{"compound": "Pd4 cluster adsorbed on clean NiAl(110)", "system": "lowest form found, unreacted with the surface", "method": "r²SCAN+rVV10", "remark": "this method missed its lab check; a larger cell may hold a lower, longer shape; this method wrongly makes the bulk metal magnetic", "formation energy per atom with respect to bulk metal [eV]": 0.08}
{"compound": "CH3O adsorbed on Mo(110) precovered with 1.1 PhMe per nm²", "system": "1.75 nm² cell", "method": "rev-vdW-DF2", "remark": "this method missed its lab check on clean surfaces", "ΔE_form with CH4, H2O and H2 gases as the energy reference [eV]": -0.47}
{"compound": "HZO (HfZrO4)", "space_group": "Pc", "system": "Ta–Sr complex (Ta_Hf–Sr_Hf), polar orthorhombic phase, Hf and Zr in alternate (001) planes, charge -2, spin 1/2, about C1 symmetry, nucleus: Ta with 7 O at 2.02 to 2.33 Å, part of the defect and with the most spin", "method": "DD-PBE0 on HSE06 geometries", "remark": "transition-metal guests' couplings missed their lab check; much of the isotropic part may be the PAW potential's error; the PAW potential made test molecules' isotropic parts too large; the orbital term is left out, and may be large; the isotropic part lacks core polarization", "isotropic hyperfine interaction parameter for tantalum-181 [MHz]": -523}
{"compound": "ditantalum nitride (Ta2N)", "space_group": "P-3m1", "system": "randomly distributed substitutional F on N sites, 12.1 per 100 lattice sites, or 36% of the N sites, atoms at rest, averaged over directions", "method": "LDA + Kubo-Greenwood on PBEsol geometries", "remark": "the lattice partly rebuilt itself on relaxing; a cell changed shape, which a film might not allow", "electrical resistivity in the T → 0 limit [micro-ohm cm]": 171, "ratio of residual resistivity ρ0 to defect content [μΩ cm per % of sites]": 14}
{"compound": "hydroxylated In2O3 (bixbyite) (111), 3.4 bridging OH/nm^2", "system": "reaction O-H* + SnMe(NMe2)3 → O-SnMe(NMe2)2* + HNMe2 (first ligand exchange), 1.78 nm² cell", "method": "rev-vdW-DF2//r²SCAN+rVV10", "remark": "not checked against measurements", "E_ads before reaction (negative = bound) [eV]": -1.23, "net reaction energy including product desorption, from separated reactants to separated products [eV]": -0.87, "reaction energy at the most stable site found, from separated reactants to separated products [eV]": -1.54, "energy of reaction from isolated reactants to adsorbed products, before any product desorbs [eV]": -1.65, "energy needed to release the adsorbed product into the gas phase [eV]": 0.78}
{"compound": "clean AlN(000-1)-2×2 with Al adatoms", "system": "reaction N2H4(g) → N2H3* + H* (dissociative adsorption; N2H3 goes to the Al adatom and H to the N rest atom) at an adatom and the nearest rest atom (bare Al and bare N), 1.00 nm² cell", "method": "r²SCAN+rVV10", "qB(reacting Al, TS) [e]": 2.43, "qB(reacting H, TS) [e]": 0.47}
{"compound": "iron (Fe)", "space_group": "Im-3m", "system": "interstitial B atom, ferromagnetic, most stable site, B next to 6 Fe", "method": "RPBE", "nearest B–Fe separation [angstrom]": 1.83, "distance between the B atom and the closest Fe site of the perfect lattice [angstrom]": 1.43}
{"compound": "4H-SiC(0001) with one OH on every top-layer Si atom", "system": "ordered monolayer of the silanetriol C6H7F9O3Si (O-H* + R-Si(OH)3 → O-Si(OH)2R* + H2O, R = 1H,1H,2H,2H-perfluorohexyl), 3.49 molecules per nm², 2 per cell", "method": "rev-vdW-DF2", "remark": "not checked against measurements; on the hexagonally stacked one of this polytype's two terraces; the silanes aren't cross-linked", "ΔE_rxn per molecule (vs uncoated surface + gas, negative if favourable) [eV]": -0.97, "energy change per unit area on reaction of the gas with the uncoated surface (negative if energy is released) [eV/nm²]": -3.4}